Within SevenNet-l3i5 (machine-learned potential), Sr2AlTaO6 (P4/mmm) (started as P4/mmm (form 1)) is found to have an average volume per atom of 12.3 A^3/atom. Within rVV10, monoclinic C₅H₁₀N₂Te₂ (C2/c) is found to have an average volume per atom of 10.9 A^3/atom. rhombohedral Pb2 Sb2 Sr1 (R3̄m) was studied in LAK, where its average volume per atom equals 38.8 A^3/atom. trigonal Co4 Nb1 Ta1 (P3̄m1) was studied in GGA-PBEsol, where its average volume per atom equals 12.2 A^3/atom. tetragonal Ca1 Ga6 Pt1 (P4/mmm) was studied in r2SCAN meta-GGA, where its average volume per atom equals 18.8 A^3/atom. Mg2C3 (Pnnm) was studied in GGA-PBEsol, where its average volume per atom equals 12.5 A^3/atom. Within PET-MAD-S 1.6 (machine-learned potential), tetragonal Ge2 W1 (I4/mmm) (+1.2% (001) biaxial strain) is found to have an average volume per atom of 15.3 A^3/atom. Within PET-OMat-S (machine-learned potential), tetragonal Hf1 Mg1 Pt1 Zn1 (P4̄2m) is found to have an average volume per atom of 17.3 A^3/atom. Within BLYP, monoclinic Ir1 Ni1 Pt2 Si4 (Pm) is found to have an average volume per atom of 15.4 A^3/atom. Within PET-OMAD-S (machine-learned potential), orthorhombic Mo4 Nb2 W1 (Fmm2) ([010] axis strained uniaxially by +1.2%) is found to have an average volume per atom of 16.0 A^3/atom. Hf2Sn (I4/mmm) (-1.5% biaxial strain in the (001) plane) was studied in HSE06 hybrid DFT, where its average volume per atom equals 21.4 A^3/atom. orthorhombic Al1 Ga1 Ni1 Y1 (Cmc2₁) was studied in MS-B86bl, where its average volume per atom equals 17.6 A^3/atom. orthorhombic Ba2 Se3 Sr2 Te1 (Pmmm) (+1% (001) biaxial strain) was studied in GGA-PBEsol, where its average volume per atom equals 35.0 A^3/atom. orthorhombic Ag2 Co1 W1 (Cmcm) was studied in MACE-MPA-0 (machine-learned potential), where its average volume per atom equals 15.5 A^3/atom. Within optPBE-vdW, triclinic C₁₄H₄Br₆N₄ (P1̄) is found to have an average volume per atom of 15.7 A^3/atom. Within PET-OMat-S (machine-learned potential), tetragonal Al5 Co1 Ni1 Ru3 (P4mm) (12 GPa) is found to have an average volume per atom of 12.2 A^3/atom.